| Crystal | Case | Method | Remark | Result |
|---|---|---|---|---|
| amorphous ternary oxide containing gallium and zinc in a mole ratio of 2 to 1 | Ga atom (with a share of the trapped electrons; neighbours O at 1.83, 1.97 and 2.00 Å; nearest metal Ga at 2.46 Å; 2.41 Å from the defect) at interstitial H (charge -1; as a hydroxyl; nearest metals Zn at 2.4 Å, Ga at 2.4 Å, Ga at 2.4 Å, Zn at 2.5 Å and Ga at 2.6 Å) | DFT-r2SCAN | such values missed their lab check; a learned potential made the glass; metals trap two of the electrons; includes a lasting rearrangement of the glass | gallium-71 quadrupolar coupling C_Q -31.8 MHz; quadrupole asymmetry parameter η 0.69 |
| amorphous ternary oxide containing gallium and zinc in a mole ratio of 5 to 1 | Ga atom (bonded to 5 O; 3.78 Å from the defect) at an O vacancy with one H 2.2 Å away (charge -1; as H on metal; the missing O was bonded to 2 Ga and 1 Zn; the metals nearest to the vacant site are Ga at 1.6 Å, Ga at 1.7 Å, Zn at 2.4 Å, Ga at 3.0 Å and Ga at 3.1 Å) | LAK on r2SCAN geometries | such values missed their lab check; a learned potential made the glass; metals trap two of the electrons | gallium-71 quadrupolar coupling C_Q 16.7 MHz |
| amorphous Ga2O3 (a-Ga2O3) | Ga atom (bonded to 5 O; 3.49 Å from the defect) at interstitial H (charge +1; as a hydroxyl; nearest metals Ga at 2.5 Å, Ga at 2.5 Å, Ga at 2.7 Å, Ga at 2.9 Å and Ga at 3.1 Å) | DFT-r2SCAN | such values missed their lab check; a learned potential made the glass; the sign means little, as η is near 1 | gallium-71 quadrupolar coupling C_Q 19.1 MHz; quadrupole asymmetry parameter η 0.99 |
| amorphous ternary oxide containing gallium and zinc in a mole ratio of 1 to 1 | Ga atom (bonded to 5 O; 3.50 Å from the defect) at an O vacancy (charge 0; the missing O was bonded to 1 Ga and 3 Zn; nearest metals Zn at 1.6 Å, Zn at 1.6 Å, Zn at 1.9 Å, Ga at 2.2 Å and Ga at 3.2 Å) | DFT-r2SCAN | such values missed their lab check; a learned potential made the glass | gallium-71 quadrupolar coupling C_Q -8.9 MHz; quadrupole asymmetry parameter η 0.87 |
| amorphous 1:4:1 indium-gallium-zinc oxide | Ga atom (bonded to 4 O; 2.92 Å from the defect) at an O vacancy holding two H (charge +2; as one H on metal and a hydroxyl; the missing O was bonded to 1 In, 1 Ga and 1 Zn; nearest metals Ga at 2.0 Å, In at 2.2 Å, Zn at 2.2 Å, Ga at 3.2 Å and Ga at 3.8 Å) | LAK on r2SCAN geometries | such values missed their lab check; a learned potential made the glass | gallium-71 quadrupolar coupling C_Q -12.5 MHz |